DFT results

When Y3Fe2Ga9 in Immm is calculated with DFT-r2SCAN, the density of electronic states at ε_F is 0.31 per eV per atom. We ran DFT-r2SCAN on LaPd2O4 in I4_1/a, no. 88 and found that its density of electronic states at ε_F is 0.54 per eV per atom. When SrCaAu2As2 in P-3m1 is calculated with DFT-r2SCAN, the density of electronic states at ε_F is 0.033 per eV per atom. We ran DFT-r2SCAN on ScZr2N3 in P-3m1, no. 164 and found that its density of electronic states at ε_F is 0.26 per eV per atom. When SrRhGa in Pnma, no. 62 is calculated with DFT-r2SCAN, the density of electronic states at ε_F is 0.42 per eV per atom. When Sc2RhIn8 in P4/mmm, no. 123 is calculated with DFT-r2SCAN, the density of electronic states at ε_F is 0.35 per eV per atom. We ran DFT-r2SCAN on Sc4PTe3 in Cmmm, no. 65 and found that its density of electronic states at ε_F is 0.49 per eV per atom. When Pd5Pt5Cu2 in C2/m, no. 12 is calculated with DFT-r2SCAN, the density of electronic states at ε_F is 1.21 per eV per atom. When Ag2Sn2Te3 in P21/c is calculated with r²SCAN+rVV10, the density of electronic states at ε_F is 0.050 per eV per atom. We ran DFT-r2SCAN on Ca3AgGa in Cmcm and found that its density of electronic states at ε_F is 0.65 per eV per atom. When Ba2V2O5 in P4/mmm is calculated with r²SCAN+U, the density of electronic states at ε_F is 0.28 per eV per atom. When BaLa2Mg3 in P4/mmm, no. 123 is calculated with DFT-r2SCAN, the density of electronic states at ε_F is 0.93 per eV per atom. We ran DFT-r2SCAN on La4YC10 in Fmmm, no. 69 and found that its density of electronic states at ε_F is 0.33 per eV per atom. When Pd2Ga3 in P-3m1, no. 164 is calculated with DFT-r2SCAN, the density of electronic states at ε_F is 0.28 per eV per atom. When Sc3Ru3Ge2Si in P-62m is calculated with DFT-r2SCAN, the density of electronic states at ε_F is 0.24 per eV per atom. We ran DFT-r2SCAN on Ag4Zn2In in P1, no. 1 and found that its density of electronic states at ε_F is 0.28 per eV per atom. When Zr2Co3Si5 in Ibam, no. 72 is calculated with DFT-r2SCAN, the density of electronic states at ε_F is 0.27 per eV per atom. We ran DFT-r2SCAN on Ca3Pd4Al4 in Immm and found that its density of electronic states at ε_F is 0.39 per eV per atom. When Rh2InGe in Pmmn, no. 59 is calculated with DFT-r2SCAN, the density of electronic states at ε_F is 0.35 per eV per atom. When Ni2Rh3Cu in C2/c is calculated with DFT-r2SCAN, the density of electronic states at ε_F is 1.15 per eV per atom. When Ti2VZnN in P4/mmm, no. 123 is calculated with DFT-r2SCAN, the density of electronic states at ε_F is 0.28 per eV per atom. We ran DFT-r2SCAN on ZrMn4Si2 in P42/mnm and found that its density of electronic states at ε_F is 0.49 per eV per atom. When CsCl-type CaPd is calculated with DFT-r2SCAN, the density of electronic states at ε_F is 0.33 per eV per atom. We ran DFT-r2SCAN on La2IrAgAl in P2_1/m, no. 11 and found that its density of electronic states at ε_F is 0.74 per eV per atom.